DFT results

Crystal  System  Method  Remark  Result
InGaZnO₄ quenched into the amorphous state at 3 K ps⁻¹  Ga atom (bonded to 4 O; 2.28 Å from the defect) at interstitial H (charge -1; as a hydroxyl; nearest metals Ga at 2.3 Å, Ga at 2.5 Å, In at 2.7 Å, In at 2.9 Å and Ga at 2.9 Å)  r2SCAN meta-GGA  such values missed their lab check; a learned potential made the glass; it may ionize in a larger cell; metals trap two of the electrons, and in HSE06 such forms are almost never as stable as charge +1; includes a lasting rearrangement of the glass  ⁷¹Ga quadrupolar coupling constant C_Q -21.0 MHz; asymmetry parameter of the nuclear quadrupole interaction 0.74
amorphous Ga2O3  Ga atom (bonded to 4 O; 3.02 Å from the defect) at interstitial H (charge -1; as H on metal; nearest metals Ga at 1.5 Å, Ga at 2.9 Å, Ga at 2.9 Å, Ga at 3.0 Å and Ga at 3.0 Å)  HSE06 on r2SCAN geometries  such values missed their lab check; a learned potential made the glass; usually not the lowest form at this charge; includes a lasting rearrangement of the glass; the sign means little, as η is near 1  ⁷¹Ga quadrupolar coupling constant C_Q 8.9 MHz